When MgHgZnTe3 (Cm, #8) is calculated with DFT-LDA, the electron effective mass is 0.06 m0.

We ran DFT (PBEsol) on Sr5Nb2V2O15 (P3m1, #156) and found that its electron effective mass is 1.21 m0.

We ran DFT-LDA on an atomically thin sheet of HfTeHI (R3m, #160) (1L nanosheet) and found that its electron effective mass is 1.13 m0.

When Cs2HfBrCl4I (I4mm) is calculated with hybrid DFT (HSE06) (remark: doubtful), the electron effective mass is 1.78 m0.

When Ba4Si2Te5S3 (P1, #1) is calculated with DFT (r2SCAN), the electron effective mass is 0.66 m0.

We ran PBEsol+D3(BJ) on a sheet of BaBi2F12 (P-1) (1 layer) and found that its electron effective mass is 1.29 m0.

When CaPb2SnTe2S2 (P2/m, #10) is calculated with mBEEF (remark: doubtful: the gap is so narrow that the bands may be inverted), the electron effective mass is 0.18 m0.

We ran TM on ScAlV2O8 (I-4m2) and found that its electron effective mass is 1.40 m0.

When ordered Mg0.5Hg0.5S (Pmc2_1, #26) is calculated with TASK, the electron effective mass is 0.28 m0.

We ran BEEF-vdW on Rh4P4Se3S (R3, #146) and found that its electron effective mass is 0.52 m0.

We ran SG4 on Mg2AlGa3O8 (R-3m) and found that its electron effective mass is 0.30 m0.

When SrCaZrPbO6 (R3) is calculated with hybrid DFT (HSE06), the electron effective mass is 0.55 m0.

When La3LuAl4O12 (Im-3m, #229) is calculated with MS1, the electron effective mass is 0.52 m0.

We ran DFT (r2SCAN) on ZrHf2S6 (P-31m, #162) and found that its electron effective mass is 0.64 m0.

We ran HISS on potassium hexafluoroiridate(V) (KIrF6) (R-3m, #166) (remark: doubtful) and found that its electron effective mass is 6.86 m0.

We ran DFT (r2SCAN) on CdZn3SeS2Te (Imm2, #44) and found that its electron effective mass is 0.15 m0.

When HgIn2PbI4 (C2/m, #12) is calculated with DFT (PBEsol), the electron effective mass is 0.25 m0.

When SnSiGe2Se8 (C2, #5) is calculated with DFT (r2SCAN) (remark: doubtful), the electron effective mass is 0.38 m0.

When Lu3ScC3 (Cc, #9) is calculated with hybrid DFT (HSE06), the electron effective mass is 0.25 m0.

We ran TASK on TlCdSbCl6 (P312, #149) (remark: doubtful) and found that its electron effective mass is 1.64 m0.

When CaBi2O6 (P-31m) is calculated with DFT (PBEsol), the electron effective mass is 0.34 m0.

When BeZn3S4 (P-43m, #215) is calculated with DFT (r2SCAN), the electron effective mass is 0.25 m0.

When KTl2AgH4 (Imm2) is calculated with WC (remark: doubtful: the gap is so narrow that the bands may be inverted), the electron effective mass is 0.33 m0.

When a sheet of BiSbTe3 (Pmn21) (1 layer) is calculated with r²SCAN+D3(BJ), the electron effective mass is 0.13 m0.